First-principles data

| Compound | Case | Method | Remark | Reaction energy from the separated reactants to the adsorbed products [eV] |
|---|---|---|---|---|
| clean ruthenium (0001) surface | reaction CoCp(CO)2 → C7H4CoO2* + H* (by C-H scission; CoCp(CO)2 = dicarbonyl(cyclopentadienyl)cobalt) at a full inhibitor layer of (dimethylamino)trimethylsilane (bound by SiMe3(NMe2) → SiC5H14N* + ½ H2; 1.9 per nm²), 1.57 nm² cell | r2SCAN+rVV10 | not checked against measurements; the inhibitors move aside, over an unknown barrier | -2.04 |